DFT results

Ta$_{2}$W$_{4}$Mo (R-3m); PET-OMat-S (machine-learned potential); formation energy: -0.12 eV per atom